## SnCdZn5O7 (R3m)
MACE-MPA-0 (machine-learned potential) results
lowest q = 0 optical phonon frequency ν_opt (minus sign if imaginary): 13.08 cm^-1